DFT results

Compound; Symmetry; Case; Method; Remark; Smallest eigenvalue of the on-site force-constant matrix of Pt [eV/Å²]; on-site force constant of Pt along the intermediate principal axis [eV/Å²]; Pt self-force constant along the stiffest principal axis [eV/Å²]
β-trisilicon tetranitride; P6_3/m, hexagonal; Pt_i, charge-neutral; PBEsol; -; 4.9; 5.8; 5.8
wurtzite gallium mononitride; -; Pt_Ga, defect charge -1, spin magnetic moment 2 μB; HSE06; its small supercell probably lowers the symmetry; 8.4; 8.6; 12.2